DFT results

Task: estimate the BSE on r2SCAN result for CaIn2F8 in #12 (element: F, site: F1).
Answer: depth of the F K edge's first peak under the conduction band by the Bethe-Salpeter equation 2.2 eV and linear dichroism of the F K edge 2.53 Mb